r2SCAN predicts that the (100) ordered PdTe₀.₅SeS₀.₅ surface (#4) (6.1-Å-thick slab) has a conduction band minimum below the vacuum level of 4.3 eV.

LDA gives a (112̄0)-oriented slab of Cs₃K₂AuAs₂ (approximately 9 Å thick, indexed in the unit cell of the ordered structure) a conduction band minimum below the vacuum level of 2.5 eV.

rev-vdW-DF2 gives the (100) ordered In₀.₅Ga₀.₅P₀.₅Sb₀.₅ surface (#25) (14.7-Å-thick slab) a conduction band minimum below the vacuum level of 4.3 eV.

HSE06 gives the (010) Ba₂ZnSn surface (#11) (12.0-Å-thick slab) a conduction band minimum below the vacuum level of 2.4 eV.